Calculated properties

- La-Fe compound La$_2$Fe$_{17}$ (R$\bar{3}$m), biaxially strained by -2% in the (0001) plane: hybrid DFT (HSE06) calculated band gap 0.00 eV
- HfNbS4 (P-3m1): TASK calculated band gap 0.00 eV